crystal  space group  method  E_inv (r2SCAN, negative for inverted bands) [eV]
SnMgNa₂  P6₃/mmc  r2SCAN with spin-orbit coupling  0.41
Bi₂OS₂  P4/nmm  r2SCAN with spin-orbit coupling  2.36
Bi2PoTe2  R-3m  r2SCAN with spin-orbit coupling  -0.50
BiAgLiNa  Pbam  r2SCAN with spin-orbit coupling  -0.65
LiAgTe  Pnma  r2SCAN with spin-orbit coupling  0.92
Sb2PoTe2  R-3m  r2SCAN with spin-orbit coupling  -0.35
alpha-PbMgNa₂  -  r2SCAN with spin-orbit coupling  -0.69
CdK₂SiTe₄  I4̄2m  r2SCAN with spin-orbit coupling  1.41
InBiSe₂  P4/mmm  r2SCAN with spin-orbit coupling  -4.07
PbBaNa₂  Pmmn  r2SCAN with spin-orbit coupling  -0.03
SbCO₂I₃  P4/mmm  r2SCAN with spin-orbit coupling  -1.10
Tl₂O  P4₂/mnm  r2SCAN with spin-orbit coupling  0.59
BiAgSr  P6₃/mmc  r2SCAN with spin-orbit coupling  -0.89
SnSb₂Te₄  R3̄m  r2SCAN with spin-orbit coupling  -0.21
BaPb2Sb2As2  R-3m  r2SCAN with spin-orbit coupling  -0.45
SnI₄  P4̄3m  r2SCAN with spin-orbit coupling  0.87